DFT results

Be2N2Zn [P-3m1]; DFT (PBEsol); formation energy -0.66 eV atom⁻¹
Ni(OH)3·H2O [C2]; r2SCAN+U+rVV10; formation energy -1.01 eV atom⁻¹